Computed values

| Crystal | System | Method | Result |
|---|---|---|---|
| second transition state in the aqueous cleavage of the B-O bond of B(OH)2-OSi(OH)3 (a cluster model of borosilicate glass) by HF2⁻ | no further explicit waters, etchant at 1 mol/L, associative path; at this point: B-O breaks and H transfer | B3LYP-D4/C-PCM | interatomic distance r(B-O) for the bond to the departing group 2.241 Å; magnitude of the imaginary frequency ν‡ 154 1/cm |
| aqueous [BF3-OSiH3]⁻ | dash indicates the target bond, before onset of attack | B3LYP-D4/C-PCM | interatomic distance r(B-O) for the bond to the departing group 1.440 Å |
| transition state in the aqueous cleavage of the B-O bond of [BF3-OSiH3]⁻ (a cluster model of borosilicate glass) by acid hydrolysis with H3O⁺ | 3 further explicit waters, etchant at 1 mol/L, direct path with no adduct; at this point: B-O forms, B-O breaks and H transfer | B3LYP-D4/C-PCM | interatomic distance r(B-O) for the bond to the departing group 2.473 Å; magnitude of the imaginary frequency ν‡ 154 1/cm; r(B–O, forming) 2.394 Å; entering group–reaction centre–leaving group angle 175 ° |
| second transition state in the aqueous cleavage of the B-O bond of B(OH)2-OPO(OH)2 (a cluster model of borophosphosilicate glass) by H3PO4 | 3 further explicit waters, etchant at 1 mol/L, associative path; at this point: H transfer | B3LYP-D4/C-PCM | interatomic distance r(B-O) for the bond to the departing group 1.500 Å; magnitude of the imaginary frequency ν‡ 495 1/cm |
| second intermediate in the aqueous cleavage of the B-O bond of B(OH)2-OSi(OH)3 (a cluster model of borosilicate glass) by HF | 4 further explicit waters, etchant at 1 mol/L, associative path; at this point: adduct | B3LYP-D4/C-PCM | interatomic distance r(B-O) for the bond to the departing group 1.606 Å; length of the new B-F bond 1.413 Å; angle between the newly formed bond and the leaving-group bond 103 ° |